Simulation summary

## bismuth ruthenium sulfide BiRuS [P2$_{1}$/c]
r2SCAN+rVV10 results
calculated density: 9.70 g cm⁻³
formation energy with respect to competing phases: -8 meV atom⁻¹
cohesive energy: 4.46 eV atom⁻¹